Calculated properties

MgCdZn2Te4 [P3m1] | PET-MAD-S 1.6 (machine-learned potential) | heat of formation: -0.69 eV atom⁻¹
MgRhPdZn(110) [F-43m], slab thickness = 8.6 Å | GGA-PBEsol (remark: doubtful) | mean density of states in a window of roughly ±0.2 eV centred on E_F: 0.340 states/eV per atom
Co5Cu2 [Immm] | GGA-PBEsol | heat of formation: 0.11 eV atom⁻¹
scheelite-type hafnium germanate, Pd atom occupying a Hf lattice site, 1-in-8 replacement | GGA-PBEsol | energy of substitution: 11.71 eV
tantalum disilicide [P3112], Sn atom occupying a Si lattice site, 1-in-18 replacement | OFR2 | mean density of states in a window of roughly ±0.4 eV centred on E_F: 0.300 states/eV per atom
NiAs-type barium oxide [P63/mmc], Lu atom occupying a Ba lattice site, 12.5% Lu-doped | GAM (remark: doubtful) | net spin magnetic moment per cell: 1 Bohr magnetons
Ru2CuAl3(100) [P4/nmm], slab thickness = 10.6 Å | HSE12s (remark: doubtful) | mean density of states in a window of roughly ±0.2 eV centred on E_F: 0.294 states/eV per atom
FePt3 [P63/mmc], (10-11) surface, 9.7 Å film | PBEsol+DMFT | largest lasting magnetic moment of any d shell in the paramagnetic regime: 2.985 Bohr magnetons | instantaneous d-shell moment (maximum over sites): 3.099 Bohr magnetons
HfTi4C5 [C2/m] | rev-vdW-DF2 | calculated bandgap energy: 0.00 eV
Y3Te2S2(001) [C2/m], slab thickness = 14.4 Å | GGA-PBEsol | γ_surf: 0.40 J/m^2
MgCdHg6S8 [P-42m], Se atom occupying a S lattice site (next to 1 Cd and 3 Hg), 1-in-16 replacement | r²SCAN+rVV10+SOC (remark: doubtful: it includes the strain energy of another functional's geometry) | energy of substitution: 0.14 eV
Mg3Pd4Al2 [P-3m1], (10-11) surface, 10.3 Å film | HSE (remark: doubtful: it includes the strain energy of another functional's geometry) | γ_surf: 1.49 J/m^2